Within optB88-vdW, D019 Ti3Sn in P63/mmc (remark: doubtful: it includes the strain energy of another functional's geometry) is found to have a formation energy of -0.26 eV/atom.

Within DFT (PBEsol), SrNiSn in C2/m, No. 12 is found to have a formation energy of -0.49 eV/atom.